First-principles data

We ran r2SCAN meta-GGA on Ca2Mg3Au2In in Cm and found that its bare Drude plasma energy is 4.41 eV, its lowest principal unscreened plasma frequency is 3.51 eV, its lowest bulk plasmon energy is 10.40 eV, its plasmonic FOM (−Re ε/Im ε) at 633 nm is 0.36, its αs (opaque sample) is 32 % and its visible light transmittance of a 10 nm film is 27 %.
When ZrTaRu2 in P4/mmm is calculated with r2SCAN meta-GGA, the bare Drude plasma energy is 5.30 eV, the lowest bulk plasmon energy is 13.00 eV, the αs (opaque sample) is 44 %, the visible light transmittance of a 10 nm film is 19 %, the hyperbolic spectral bandwidth Δ(ħω) is 0.00 eV and the avg. Im ε_inter for λ from 800 to 2500 nm is 27.
We ran r2SCAN meta-GGA on SrPd2Al3 in Cmcm and found that its bare Drude plasma energy is 3.92 eV, its lowest principal unscreened plasma frequency is 3.81 eV, its lowest bulk plasmon energy is 13.27 eV, its plasmonic FOM (−Re ε/Im ε) at 633 nm is 0.08, its αs (opaque sample) is 42 % and its visible light transmittance of a 10 nm film is 33 %.
We ran r2SCAN meta-GGA on BaAuGa2Sn in I4mm and found that its bare Drude plasma energy is 4.80 eV, its lowest principal unscreened plasma frequency is 3.53 eV, its lowest bulk plasmon energy is 11.57 eV, its plasmonic FOM (−Re ε/Im ε) at 633 nm is 0.01, its αs (opaque sample) is 40 % and its visible light transmittance of a 10 nm film is 23 %.
We ran r2SCAN meta-GGA on Ti4Co5In in P4/mmm and found that its bare Drude plasma energy is 3.46 eV, its lowest principal unscreened plasma frequency is 2.31 eV, its lowest bulk plasmon energy is 15.08 eV, its αs (opaque sample) is 48 %, its visible light transmittance of a 10 nm film is 19 % and its hyperbolic spectral bandwidth Δ(ħω) is 0.00 eV.
We ran r2SCAN meta-GGA on SnTaS2 in P63/mmc and found that its bare Drude plasma energy is 4.34 eV, its lowest principal unscreened plasma frequency is 2.40 eV, its plasmonic FOM (−Re ε/Im ε) at 633 nm is 0.21, its αs (opaque sample) is 49 %, its visible light transmittance of a 10 nm film is 50 % and its avg. Im ε_inter for λ from 800 to 2500 nm is 10.
We ran r2SCAN meta-GGA on BaPd2Ag3 in P6/mmm and found that its bare Drude plasma energy is 4.89 eV, its lowest principal unscreened plasma frequency is 4.68 eV, its lowest bulk plasmon energy is 6.19 eV, its plasmonic FOM (−Re ε/Im ε) at 633 nm is 0.46, its αs (opaque sample) is 43 % and its visible light transmittance of a 10 nm film is 43 %.
We ran r2SCAN meta-GGA on TiNi2Ir in P4/mmm and found that its bare Drude plasma energy is 3.84 eV, its lowest principal unscreened plasma frequency is 3.58 eV, its lowest bulk plasmon energy is 23.07 eV, its αs (opaque sample) is 37 %, its visible light transmittance of a 10 nm film is 7 % and its hyperbolic spectral bandwidth Δ(ħω) is 0.00 eV.
We ran r2SCAN meta-GGA on Mn3Co4Sb in I4/mmm and found that its bare Drude plasma energy is 3.06 eV, its lowest principal unscreened plasma frequency is 2.91 eV, its lowest bulk plasmon energy is 16.15 eV, its αs (opaque sample) is 49 %, its visible light transmittance of a 10 nm film is 20 % and its hyperbolic spectral bandwidth Δ(ħω) is 0.00 eV.
When YPdIn5 in P4/mmm is calculated with r2SCAN meta-GGA, the bare Drude plasma energy is 5.71 eV, the lowest principal unscreened plasma frequency is 4.28 eV, the lowest bulk plasmon energy is 12.00 eV, the plasmonic FOM (−Re ε/Im ε) at 633 nm is 0.35, the αs (opaque sample) is 33 % and the visible light transmittance of a 10 nm film is 18 %.
We ran r2SCAN meta-GGA on CoAl12 in Im-3 and found that its bare Drude plasma energy is 6.16 eV, its lowest bulk plasmon energy is 16.60 eV, its plasmonic FOM (−Re ε/Im ε) at 633 nm is 0.72, its αs (opaque sample) is 23 %, its visible light transmittance of a 10 nm film is 8 % and its avg. Im ε_inter for λ from 800 to 2500 nm is 82.
We ran r2SCAN meta-GGA on Zr3NiRhCuAl3 in P-6 and found that its bare Drude plasma energy is 2.92 eV, its lowest principal unscreened plasma frequency is 1.06 eV, its lowest bulk plasmon energy is 16.49 eV, its plasmonic FOM (−Re ε/Im ε) at 633 nm is 0.02, its αs (opaque sample) is 41 % and its visible light transmittance of a 10 nm film is 19 %.